First-principles data

| formula | symmetry | system | functional | remark | result |
|---|---|---|---|---|---|
| monoclinic PtSnNb2S8 | Pm | freestanding sheet, 1L nanosheet | r²SCAN+rVV10 | - | density of states N(E) averaged over approximately EF ± 0.2 eV 0.331 states/eV per atom |
| tetragonal TaSiP | P4/nmm | (100) slab, thickness t = 10.2 Å | r²SCAN+SOC | - | density of states N(E) averaged over approximately EF ± 0.2 eV 0.313 states/eV per atom |
| rhombohedral InGa2BAs4 | R3m | - | r²SCAN+D3(BJ) | - | density of states N(E) averaged over approximately EF ± 0.2 eV 0.030 states/eV per atom |
| tetragonal ordered Ta0.2Nb0.8Mn | P4/mmm | (101) slab, thickness t = 5.9 Å | WC | - | density of states N(E) averaged over approximately EF ± 0.2 eV 1.069 states/eV per atom |
| orthorhombic Hf2ZrIn3 | Cmmm | - | optB88-vdW | - | density of states N(E) averaged over approximately EF ± 0.2 eV 0.637 states/eV per atom |
| AuBiAs | P213 | (001) surface, 9.8 Å film | PBEsol+D3(BJ) | - | density of states N(E) averaged over approximately EF ± 0.2 eV 0.326 states/eV per atom |
| MnRhAs | P63mc | (11-20) surface, 8.1 Å film | DFT (PBEsol) | - | density of states N(E) averaged over approximately EF ± 0.2 eV 0.585 states/eV per atom; spin polarization near EF 1.76 %; maximum spin magnetic moment on a single atom 3.642 μB |
| tetragonal Ti4Fe5Ga | P4/mmm | (110) slab, thickness t = 4.1 Å | DFT (PBEsol) | doubtful | density of states N(E) averaged over approximately EF ± 0.2 eV 1.280 states/eV per atom; spin polarization near EF -49.31 %; maximum spin magnetic moment on a single atom 1.599 μB |
| tetragonal WPd4 | I4/m | - | HISS+SOC | - | density of states N(E) averaged over approximately EF ± 0.2 eV 0.487 states/eV per atom |
| TiCo6Al5 | Cmmm | (010) surface, 18.1 Å film | BLYP | - | density of states N(E) averaged over approximately EF ± 0.2 eV 0.584 states/eV per atom |
| tetragonal WRhPt | I4mm | (110) slab, thickness t = 5.8 Å | DFT-LDA | - | density of states N(E) averaged over approximately EF ± 0.2 eV 1.008 states/eV per atom |
| hexagonal ordered Hf0.5Ti0.5N | P63/mmc | (11-20) slab, thickness t = 6.1 Å | r2SCAN meta-GGA | - | density of states N(E) averaged over approximately EF ± 0.2 eV 0.308 states/eV per atom |
| TiPtAu | P4/nmm | (100) surface, 10.1 Å film | r²SCAN+rVV10 | - | density of states N(E) averaged over approximately EF ± 0.2 eV 0.705 states/eV per atom |
| orthorhombic Ru5PdGa6 | Immm | (001) slab, thickness t = 12.7 Å | r²SCAN+rVV10+SOC | - | density of states N(E) averaged over approximately EF ± 0.2 eV 0.805 states/eV per atom |
| hexagonal CaNbB4 | P6/mmm | (11-20) slab, thickness t = 7.7 Å | r2SCAN meta-GGA | - | density of states N(E) averaged over approximately EF ± 0.2 eV 0.360 states/eV per atom |
| rhombohedral Ir3Co4 | R-3m | (11-20) slab, thickness t = 3.9 Å | r2SCAN meta-GGA | - | density of states N(E) averaged over approximately EF ± 0.2 eV 0.983 states/eV per atom; spin polarization near EF -40.58 %; maximum spin magnetic moment on a single atom 2.182 μB |